First-principles data

formula & space group & functional & degree of flatness of the equilibrium particle shape \\
\hline
As1 Rb1 S6 & #31 & r2SCAN+rVV10 & 1.03 \\